Crystal & Space group & Case & Functional & Remark & Result \\
\hline
GeSe & - & sheet, +1% biaxial strain in its plane & PW91 & - & ΔE vs. the undeformed cell 1.407 meV per atom; average in-plane stress (tensile positive) 0.410 N/m \\
CsCl-type nickel monoaluminide & - & -0.8% isotropic strain within the (111) plane & PET-OMat-S (machine-learned potential) & - & ΔE vs. the undeformed cell 1.760 meV per atom; average in-plane normal stress (+ tensile, − compressive) -2.959 GPa \\
CoNi3Si8 & Pmmm & +1.12% [001]/[100] shear strain & GFN1-xTB (tight binding) & - & ΔE vs. the undeformed cell -0.050 meV per atom; shear stress component -0.127 GPa \\
L10 AuAg & P4/mmm & -3% uniaxial strain along [100] & PBE & doubtful & ΔE vs. the undeformed cell 3.789 meV per atom \\
ordered In0.5Ga0.5P0.5Sb0.5 & Pm & -1.5% uniaxial deformation along [100] & PET-OMAD-S (machine-learned potential) & - & ΔE vs. the undeformed cell 0.854 meV per atom; applied uniaxial stress (σ > 0 for tension) -0.672 GPa \\
diamond (carbon) & - & -0.5% uniaxial deformation along [110] & r²SCAN+D3(BJ) & - & ΔE vs. the undeformed cell 0.532 meV per atom; applied uniaxial stress (σ > 0 for tension) -6.111 GPa \\
CaIn2Si2 & P4mm & +1.5% uniaxial strain along [001] & PBE+D3(BJ) & - & ΔE vs. the undeformed cell 1.030 meV per atom; applied uniaxial stress (σ > 0 for tension) 0.803 GPa \\
Fe2Ni & P-3m1 & -2.4% biaxial strain in the (0001) plane & EAM (force field) & - & ΔE vs. the undeformed cell 18.91 meV per atom; average in-plane normal stress (+ tensile, − compressive) -12.04 GPa \\